DFT results

Calculations on the (111) face of tetragonal IrMn$_3$ (space group I4/mmm) with r2SCAN meta-GGA yield a work function of 4.26 eV.

Calculations on monoclinic Zr$_3$InN$_5$ (space group Pm) with r2SCAN meta-GGA yield a formation energy of -1.28 eV/atom.

With r2SCAN meta-GGA, we obtain for orthorhombic FeNbSi (space group Pnma) a formation energy of -0.56 eV/atom.

Calculations on MoBO3 (space group R-3c) with r²SCAN+U yield a shear modulus of 81 GPa and a Young's modulus of 214 GPa.

With r2SCAN meta-GGA, we obtain for the (021) face of monoclinic Pd$_2$V (space group C2/c) a work function of 4.47 eV.

With r²SCAN+rVV10, we obtain for Zn2GaAlSb2Se2 (space group P21) a density of 5.12 g/cm³, an energy above competing phases of 42 meV/atom and a cohesive energy of 3.13 eV/atom.

Calculations on monoclinic Mo$_2$YLaN$_6$ (space group C2/c) with r2SCAN meta-GGA yield a formation energy of -1.15 eV/atom.

Calculations on monoclinic SnAu$_2$O$_4$ (space group P2$_1$) with r²SCAN+rVV10 yield a density of 9.57 g/cm³, an energy above competing phases of 67 meV/atom and a cohesive energy of 4.07 eV/atom.

Calculations on the (110) face of cubic Co$_4$FeV$_3$ (space group Im-3m) with r²SCAN+rVV10 yield a surface energy of 2.90 J/m2.

With r2SCAN meta-GGA, we obtain for ScTa3 (space group P4/nmm) a volume of 19.8 Å³/atom.

With r2SCAN meta-GGA, we obtain for rhombohedral Cr$_3$TiEuAs$_5$ (space group R3m) a volume of 18.8 Å³/atom.

Calculations on rhombohedral PtRh$_3$Mn$_4$ (space group R-3m) with r2SCAN meta-GGA yield a theoretical band gap of 0.00 eV.

Calculations on tetragonal GaCo$_4$ (space group I4/m) with r2SCAN meta-GGA yield a volume of 11.4 Å³/atom.

Calculations on monoclinic TaSnO$_4$ (space group C2/c) with r²SCAN+rVV10 yield a volume of 12.6 Å³/atom.

Calculations on trigonal Ta$_4$MnCo$_3$Te$_8$ (space group P3m1) with r²SCAN+rVV10 yield a density of 8.48 g/cm³, an energy above competing phases of 77 meV/atom, a cohesive energy of 4.83 eV/atom and a states at Fermi level of 0.21 per eV per atom.

Calculations on rhombohedral WInAc$_2$O$_3$N$_3$ (space group R3) with r2SCAN meta-GGA yield a density of 9.83 g/cm³ and a cohesive energy of 6.01 eV/atom.

With r²SCAN+rVV10, we obtain for monoclinic CrGa$_2$ScSe$_6$ (space group Cm) (remark: the magnetic order is undecided) a magnetic moment of 0.30 μB/atom.

Calculations on monoclinic ScS$_2$ (space group C2/c) with r²SCAN+rVV10 yield a density of 2.80 g/cm³, an energy above competing phases of 40 meV/atom and a cohesive energy of 5.26 eV/atom.

Calculations on monoclinic Fe$_2$ZnS$_4$ (space group Pc) with r2SCAN meta-GGA yield a largest atomic moment of 3.41 μB, a magnetisation of 0.00 T and a lead of parallel spins over the best other order of -496 meV per magnetic atom.

Calculations on ZnNi2GeO5 (space group P21/m) with r²SCAN+U yield a theoretical band gap of 2.09 eV.

Calculations on monoclinic HfNiBi$_2$O$_6$ (space group Pc) with r²SCAN+U+rVV10 yield a magnetic moment of 0.00 μB/atom.

Calculations on Bi2UO6 (space group P-3m1) with r²SCANh yield a theoretical band gap of 2.47 eV.

Calculations on monoclinic PdMn$_4$Nb$_5$ (space group C2/m) (double counting: fixed, bands: r2scan, kelvin: 600) with r²SCAN+DMFT at 600 K with a fixed double counting, paramagnetic yield a paramagnet's gap by DMFT of 0.0 eV, a mass enhancement by DMFT of 1.50, an electronic heat capacity coefficient γ by DMFT, per formula unit of 45.6 mJ/(mol K²), a paramagnet's largest lasting local moment along one axis by DMFT of 1.00 μB and a largest instantaneous local moment along one axis by DMFT of 2.24 μB.

Calculations on rhombohedral lithium hexafluoroarsenate(V) (space group R-3) with r2SCAN meta-GGA yield a density of 3.53 g/cm³, an energy above competing phases of -133 meV/atom and a cohesive energy of 3.80 eV/atom.

With r2SCAN meta-GGA, we obtain for β-Mn-type Al$_2$Mo$_3$C a volume of 13.4 Å³/atom.

With r²SCAN+U+rVV10, we obtain for triclinic Pb$_4$Fe$_3$ScO$_{16}$B$_4$ (space group P-1) a largest atomic moment of 3.96 μB, a magnetisation of 0.16 T and a lead of parallel spins over the best other order of -26 meV per magnetic atom.

With r2SCAN meta-GGA, we obtain for triclinic Nb$_2$HfO$_5$ (space group P-1) a volume of 14.1 Å³/atom.

With r2SCAN meta-GGA, we obtain for orthorhombic PtIr$_3$Mn$_2$Cr$_2$ (space group Pmm2) a largest atomic moment of 3.75 μB, a magnetisation of 0.00 T and a size of the spin polarisation at Fermi level of 0.00 %.

With r²SCAN+rVV10, we obtain for monoclinic Ga$_2$Ge$_3$Bi$_5$ (space group Pm) a volume of 30.4 Å³/atom.

With r²SCAN+rVV10, we obtain for Pb2S (space group P-3m1) a density of 9.14 g/cm³, an energy above competing phases of 218 meV/atom, a cohesive energy of 3.32 eV/atom and a states at Fermi level of 0.51 per eV per atom.

With r2SCAN meta-GGA, we obtain for tetragonal Mo$_3$Ta$_3$C (space group P4/mmm) a density of 13.40 g/cm³, an energy above competing phases of 46 meV/atom and a states at Fermi level of 0.44 per eV per atom.

With r2SCAN meta-GGA, we obtain for Ba2CuTe3 (space group C2/m) a density of 5.07 g/cm³, an energy above competing phases of 106 meV/atom and a cohesive energy of 3.80 eV/atom.